Calculated properties

| Compound | Case | Method | Remark | ¹²⁵Te isotropic hyperfine parameter a [MHz] | Anisotropic ¹²⁵Te hyperfine constant b (A∥ = a + 2b) [MHz] |
|---|---|---|---|---|---|
| c-Si | complex formed by Sn on a lattice site and Te on a lattice site (Sn(Si)–Te(Si)), charge +1, spin 1/2, about C3v symmetry, nucleus: Te with 3 Si at 2.62 to 2.63 Å and 1 Sn at 2.83 Å, part of the defect, 2.62 Å from the atom with the most spin | r2SCAN on HSE06 geometries | probably depends on the cell's size; the isotropic part lacks core polarization; in a test radical the isotropic part was over 25% off the all-electron value | -2979 | -21.1 |